First-principles data

formula & system & functional & remark & result \\
\hline
GaN (wurtzite), Ca content 8.33% and Ta content 4.17% of cation sites & cell and ions relaxed to zero stress, single Ga$_{42}$Ca$_{4}$Ta$_{2}$N$_{48}$ SQS cell & LDA & not checked against measurements & static k value perpendicular to the c-axis at fixed strain 10.45; ε$_{∥}$(0) for E ∥ c at fixed strain 11.62 \\
amorphous InGaZnO4 of low density (4.75 g/cm³) & O atom (neighbours Ga at 1.82 Å (which has 4 O), In at 2.19 Å (5 O), In at 2.22 Å (5 O)), defect-free, quenched sample 4 & HSE06 ΔSCF on r2SCAN geometries & not checked against measurements; a learned potential made the glass & O 1s binding energy relative to the average for oxygen in the defect-free film -0.58 eV \\
diffusion of subsurface O toward the stepped Ir(211) surface & surface coverage of 9.6 O atoms per nm², 7 per supercell, most weakly adsorbed atom going from its most favorable site no deeper than 2.15 Å to its most favorable surface site, the rest left on the surface & r2SCAN+rVV10 on rescaled rev-vdW-DF2 geometries & not checked against measurements; metastable, as a structure with another adatom moved lies lower; the saddle leads to a state with another adatom moved & zero-point-exclusive overall barrier height 0.10 eV \\
(101) face of alpha-cristobalite SiO$_{2}$ carrying 4.9 hydroxyls per square nanometre as single silanols & C atom (bonded to 3 H and C; one of 6 alike) of intact adsorbed La(iPrCp)3, surface concentration Γ = 0.61 nm⁻² & r2SCAN ΔSCF on r2SCAN+rVV10 geometries & not checked against measurements & core-level C 1s binding-energy shift (relative to C bonded to 3 H and C in gaseous La(iPrCp)3, 1.52 Å from its heavy neighbour) -0.43 eV; initial-state part of the C 1s shift (relative to C bonded to 3 H and C in gaseous La(iPrCp)3, 1.52 Å from its heavy neighbour) -0.05 eV; final-state (screening) part of the C 1s shift (relative to C bonded to 3 H and C in gaseous La(iPrCp)3, 1.52 Å from its heavy neighbour) -0.38 eV \\
the reaction MoCl4* → MoCl3* + Cl* on Mo(321) & - & harmonic transition-state theory on optB88-vdW//rev-vdW-DF2 & the same calculation in rev-vdW-DF2 missed its lab check on barriers; it probably has a faster way to split; a reactant or product has no intact minimum; further bonds break past the saddle & log10 k$_{fwd}$ (s⁻¹) at 200 °C 11.7; log10 k$_{fwd}$ (s⁻¹) at 300 °C 11.8; log10 k$_{fwd}$ (s⁻¹) at 400 °C 11.9; base-10 logarithm of the reactive sticking coefficient at 300 °C 0.0 \\
Hf in place of one Mo atom 4.6 Å below the Si-terminated hexagonal MoSi2(10-11) surface & - & BEEF-vdW on rescaled rev-vdW-DF2 geometries & the same calculation in rev-vdW-DF2 missed its lab check on pure metals & substitution energy of Hf for Mo relative to bulk Hf and bulk Mo 0.31 eV \\
pristine Ru(0001) & surface Ru atom (bonded to 9 Ru, and to N of the adsorbate; level with the adsorbate-free surface's top heavy atom; one of 2 alike) beside the adsorbed product of the step SiMe3* → SiMe2* + Me* (earlier: SiMe3(NMe2) dissociates at its bond to NMe2), surface concentration Γ = 0.99 nm⁻² & RPBE ΔSCF on r2SCAN+rVV10 geometries & its lab check passed, but had no case like this; the product may have lower forms & Ru 3d5/2 core-electron binding energy (CEBE) from E$_{F}$ on a scale anchored to one measured line 279.80 eV; XPS chemical shift of Ru 3d5/2 from the substrate component -0.19 eV \\
single gas-phase pair of neutral Na and W atoms & vs. E$_{cm}$, classical scattering on the repulsive part of V(r), lowest state found & scalar-relativistic MP2 & not checked against measurements; less sure, as one determinant describes the pair poorly & momentum-transfer cross section at 100 eV 3.62 Å²; momentum-transfer cross section at 300 eV 2.10 Å²; momentum-transfer cross section at 1000 eV 1.09 Å²; momentum-transfer cross section at 3000 eV 0.546 Å² \\
gaseous Te(SH)⁺ & triplet, cation of: (sulfanyl)tellurium & ωB97M-V//ωB97X-D3(BJ) & the singlet is spin-contaminated, so the true gap may differ much; a ground state's spin is unsure & singlet–triplet splitting ΔE$_{ST}$ (singlet minus triplet, no ZPE) 0.11 eV \\
gaseous SnF2(NH2)2 & name: diamidodifluorotin & ωB97M-V//ωB97X-D3(BJ) & - & ΔE$_{relax}$ (cation, neutral geometry → cation geometry) -1.08 eV; energy change of the anion on relaxation from the neutral geometry -1.12 eV \\
a-HfO$_{2}$ (6.7 OH/nm²) & reaction Hf(NMe2)4 → HfC8H24N4(H)* (in which the surface's O-H bond parts, with what it took from the surface in brackets; Hf(NMe2)4 = tetrakis(dimethylamido)hafnium) at a full inhibitor layer of (dimethylamino)trimethylsilane (bound by SiMe3(NMe2) + H* → SiC3H9* + C2H7N; 2.5 per nm²), in-plane cell area 1.19 nm², pressure of the gas 10 Pa & transition-state theory on HSE06-D3(BJ)//r2SCAN+rVV10 & not checked against measurements; one patch of a glass that a learned potential made; with estimated vibrations & Arrhenius activation energy for reaction from the adsorbed state (250 °C) 0.43 eV; log10(k/s⁻¹) from the adsorbed state at 250 °C 6.7; base-10 logarithm of the per-site forward rate in s⁻¹ at 250 °C, assuming no reverse reaction -1.6 \\
silicon (Si) & $\mathrm{B_{Si}}$–$\mathrm{Sb_{Si}}$ center, charge 0, atom: Sb with 1 B at 2.31 Å and 3 Si at 2.58 Å, part of the defect & PBEsol ΔSCF on r2SCAN geometries & such values missed their lab check, which had only other elements; one k-point can split like atoms by about 0.3 eV & Sb 3d XPS chemical shift vs. Sb on the Si site (q = +1) -0.34 eV \\
bare Cu(111) & Cl atom (bonded to 3 Cu of the surface; one of 2 alike) of reacted SO2Cl2 (split into O2S (on Cu) and 2 × Cl (on Cu)), coverage 1.14 per nm² & r2SCAN ΔSCF on r2SCAN+rVV10 geometries & its lab check passed, but had no case like this; other products may be lower & Cl 2p3/2 core-electron binding energy (CEBE) from E$_{F}$ on a scale anchored to one measured line 198.33 eV \\
elementary step CHNH* → CNH* + H* at the Al/Ni-terminated (110) surface of NiAl & - & RPBE//rev-vdW-DF2 & not checked against measurements & energy change of the surface reaction, each species adsorbed on its own 0.38 eV \\
Ge_In defect near the interface between amorphous HfO$_{2}$ and the amorphous In$_{2}$O$_{3}$ beneath it & distance from interface 1 into the amorphous In$_{2}$O$_{3}$: 3.1 Å & TASK & one site in one model; the glass itself may hold the carrier; includes a wider rearrangement of the stack; the same calculation in HSE06 missed its lab check & Fermi level above the amorphous In$_{2}$O$_{3}$ VBM at which charge states +3 and +1 have equal formation energy 0.53 eV \\
Ge(111), with one H on each top Ge atom, after replacing 2.4 H per nm² by I & 1.25 nm² cell & HSE06//r2SCAN+rVV10 & r2SCAN+rVV10 missed its lab check on level shifts & highest occupied state of the slab relative to the vacuum level -5.35 eV; lowest empty electronic level of the slab, measured from vacuum -4.18 eV \\